Computed values

ZnCd₃Sb₄P₄ in P1, triclinic | SG4 | energy of mixing from CdSbP and ZnSbP in the C2 structure: -0.277 meV/atom